Calculated properties

revPBE run on Hf3SiNb2N6 in P-3m1, +1.5% uniaxial strain along [11-20] finished: near-Fermi-level density of states (DOS, window half-width ≈ 0.4 eV) = 0.335 states/eV per atom
rSCAN run on NbRuN2 in P-6, at 6 GPa finished: near-Fermi-level density of states (DOS, window half-width ≈ 0.4 eV) = 0.565 states/eV per atom
PBEsol run on rhombohedral Th2Co17, -3% uniaxial strain along [11-20] finished: near-Fermi-level density of states (DOS, window half-width ≈ 0.4 eV) = 1.226 states/eV per atom, spin polarization near the Fermi level = -57.80 %, maximum site-projected spin moment = 1.607 μB, E(ε) − E(0) = 7.552 meV/atom, longitudinal stress in uniaxial tension (+) or compression (−) = -6.236 GPa
GFN1-xTB (tight binding) run on TaPt3S6Se2 in P2/m (remark: doubtful: the average over energy may be far from the value at the Fermi level itself, and can even change the other way) finished: near-Fermi-level density of states (DOS, window half-width ≈ 0.4 eV) = 0.355 states/eV per atom